First-principles data

When Fe_{Al} in alpha-Al2O3 (charge -1, spin 2, about C1 symmetry, nucleus: Al with 6 O at 1.82 to 1.99 Å, 3.16 Å from the atom with the most spin) is calculated with PBEsol on HSE06 geometries, the quadrupole coupling eQVzz/h of ²⁷Al is -3.15 MHz and the net spin on the atom (in its Voronoi cell) is 0.004 electrons.